First-principles data

Hf2Ta3C5 (space group I4/mmm, no. 139), (1 1 0) facet, 9.1 Å film by DFT-PBE => mean nearest-neighbour (NN) spacing 2.179 Å, film thickness t from the outermost nuclear positions 7.018 Å, minimum interatomic distance 2.046 Å
ScGe2SbTe5 (space group P3m1), neutral Te-on-Ge antisite (site 1 of 2), 36-atom cell, from the pure elements by rev-vdW-DF2 => ΔEf 1.53 eV